DFT results

compound  space group  case  functional  remark  result
gas-phase reaction Zr(OMe)3(OiPr) → Zr(OMe)2(OiPr) + OMe  -  -  ωB97M(2)//PBE0-D3(BJ)  not checked against measurements  bond dissociation enthalpy at 298 K 467.8 kJ/mol
Rh (rhodium metal)  Fm-3m, #225  in biaxial tension in (100), equal strains in the plane, free along its normal  DFT (r2SCAN)  run without spin, though a magnetic state lies lower at the highest stress; past the first instability in r2SCAN  ε⊥ at biaxial strain ε∥ = 8% -7.4 %; ε⊥ at biaxial strain ε∥ = 9.3% -8.9 %; ε⊥ at biaxial strain ε∥ = 10% -9.8 %; ε⊥ at biaxial strain ε∥ = 10.5% -10.7 %; ε⊥ at biaxial strain ε∥ = 11% -11.5 %; ε⊥ at biaxial strain ε∥ = 12% -13.7 %
adsorbed atomic H on Al/Ni-terminated, (110)-oriented NiAl predosed with Cl to a coverage of 7.5 × 10¹⁴ atoms/cm²  -  0.94 nm² cell  RPBE//rev-vdW-DF2  the same calculation in rev-vdW-DF2 missed its lab check on clean surfaces  formation energy with H2(g) as the reference state -0.20 eV; change in adsorption energy relative to the clean surface (positive = weaker binding) -0.03 eV
interstitial H in amorphous Ga2O3  -  mean over sites  HISS + transition-state theory with r²SCAN prefactors  a learned potential made the glass; not checked against measurements  log10 rate constant (s⁻¹) at 100 °C for transfer of H from metal to oxygen forming OH, lowest-barrier path, charge state -1 -6.6; log10 rate constant (s⁻¹) at 250 °C for transfer of H from metal to oxygen forming OH, lowest-barrier path, charge state -1 -0.9; log10 rate constant (s⁻¹) at 400 °C for transfer of H from metal to oxygen forming OH, lowest-barrier path, charge state -1 2.3
AlH3 adsorbed on the Ir (111) facet  -  -  detailed balance with unit sticking on optB88-vdW//rev-vdW-DF2  the same calculation in rev-vdW-DF2 missed its lab check on binding energies; a bond is so stretched that an adsorbate may be little more than its pieces  base-10 logarithm of the desorption rate constant in s⁻¹ at 200 °C -26.0; base-10 logarithm of the desorption rate constant in s⁻¹ at 300 °C -18.7; base-10 logarithm of the desorption rate constant in s⁻¹ at 400 °C -13.5
amorphous indium gallium zinc oxide with an atomic ratio of In:Ga:Zn = 1:1:2  -  Zn atom (neighbours O at 1.90 and 1.95 Å; nearest metal Ga at 2.82 Å; 1.78 Å from the defect) at an O vacancy holding one H (charge 0; as H on metal; the missing O was bonded to 1 Ga and 3 Zn; nearest metals Zn at 1.8 Å, Ga at 1.8 Å, Zn at 2.9 Å, Zn at 3.4 Å and Zn at 3.4 Å)  LAK on r²SCAN geometries  not checked against measurements; a learned potential made the glass; the isotropic part lacks core polarization; this form is never the stable one in HSE06  zinc-67 isotropic hyperfine constant 255 MHz; principal ⁶⁷Zn HFCC (smallest in magnitude) 241 MHz; ⁶⁷Zn hyperfine principal value (intermediate in magnitude) 248 MHz; largest-magnitude ⁶⁷Zn A-tensor principal component 274 MHz
amorphous carbon-doped silicon oxide (SiCOH) with a methyl/Si molar ratio of two thirds (represented by Si27C18O45H54)  -  reaction Si-O + H2S → Si-SH + H-O of one molecule with one Si-O bond, at one 1.62 Å bond picked as typical, with the attacked Si bonded to 3 O and 1 C, and the leaving O to 2 Si at an angle of 150° to the bond  PBE0-D3(BJ) on r²SCAN+rVV10 geometries  barely checked against measurements; the glass is a bond-switching model; probably about 0.2 eV too low, to judge by coupled cluster on molecules  ΔE‡ (relative to the separated gas molecule and glass) 1.85 eV; activation energy relative to the molecule's lowest-energy state next to the bond 2.21 eV
gas-phase reaction In(vinyl)3 → In(vinyl)2 + vinyl  -  -  CCSD(T)//PBE0-D3(BJ)  not checked against measurements  bond dissociation enthalpy at 298 K 304.7 kJ/mol